First-principles data

Formula	Space group	System	Theory	Remark	Calculated band gap [eV]	measured
cubic Al₃Si (aluminum silicide)	Pm3̄m	-	HSE12	-	0.00	-
MgCd3S4	P-43m	-	MN15-L	-	2.30	-
lithium niobate-type magnesium titanate	-	+2% strain applied along the [112̄0] axis	r2SCAN+D3(BJ)-ATM	-	3.86	unstrained MgTiO3 (R-3): band gap 3.7 eV (298 K)
monoclinic Ca₂VAsO₇	Cm	+0.5% strain applied along the [100] axis	HSE06	-	5.27	-
tetragonal CuHg₂InSe₄ (copper mercury indium selenide)	I4̄	biaxially strained by +1% in the (001) plane	HISS	-	0.67	-
trigonal Sn₂Cd₄SeTe₅	P3m1	-	r2SCAN	-	0.00	-
tetragonal Y-Au compound YAu₄	I4/mmm	-	WC	-	0.00	-
trigonal GaAl₃P₄ (gallium aluminum phosphide)	P3m1	-	TASK	-	2.58	-
orthorhombic lanthanum oxysulfide (La₂O₂S)	Pnnm	-	LDA	-	2.73	-
triclinic AgGeSiAsP₂	P1	-	HSE06	doubtful	0.22	-
hexagonal BaTlSe₆I	P6̄m2	-	HSE06	-	0.00	-
monoclinic Ga₃Al₂N₄Sb	Cm	-	LDA	-	0.00	-